* MnGeO4 [Cmmm]: r2SCAN largest atom-resolved magnetic moment 2.45 Bohr magnetons, spontaneous magnetization 0.00 T, energetic preference for ferromagnetism over the lowest-lying alternative ordering -11 meV per magnetic atom
* scandium indium aluminum sulfide Sc2In3Al3S12 [P312], (10-10) face: r2SCAN (remark: may be polar) surface energy 0.5 J m⁻²
* lithium platinum germanide Li5Pt2Ge4 [P-3m1]: r2SCAN D_calc 7.05 g/cm3, energy above the lowest-energy combination of other phases 74 meV atom⁻¹, cohesion energy 3.62 eV atom⁻¹, N(E_F) 0.21 per eV per atom
* PtSi2As2 [P21/c]: r2SCAN shear modulus of elasticity 69 GPa, elastic modulus (E) 173 GPa